Computed values

r2SCAN meta-GGA gives LaRuGa₃ in Pm3̄m, #221 a plasma frequency of 2.96 eV, a rms Fermi velocity of 3.52 ×10⁵ m/s, a resistivity times mean free path of 23.5 ×10⁻¹⁶ Ω m² and a spin polarisation of current of 0.0 %.
r2SCAN meta-GGA gives Ca₆Mg₅Sn in Cmmm, #65 a plasma frequency of 3.66 eV, a rms Fermi velocity of 5.01 ×10⁵ m/s, a resistivity times mean free path of 20.0 ×10⁻¹⁶ Ω m², a lowest plasma frequency of 3.22 eV, a highest plasma frequency of 3.99 eV and a resistivity times mean free path along best axis of 16.6 ×10⁻¹⁶ Ω m².
r2SCAN+rVV10 predicts that Ba₄SiTeI₂ in P2/m, #10 has a plasma frequency of 0.20 eV, a rms Fermi velocity of 1.67 ×10⁵ m/s, a lowest plasma frequency of 0.10 eV and a highest plasma frequency of 0.27 eV.
r2SCAN meta-GGA gives Ba₂Pt₄GaGe₃ in P4̄m2, #115 a plasma frequency of 4.07 eV, a rms Fermi velocity of 4.88 ×10⁵ m/s, a resistivity times mean free path of 15.3 ×10⁻¹⁶ Ω m², a lowest plasma frequency of 3.03 eV, a highest plasma frequency of 4.50 eV and a resistivity times mean free path along best axis of 12.1 ×10⁻¹⁶ Ω m².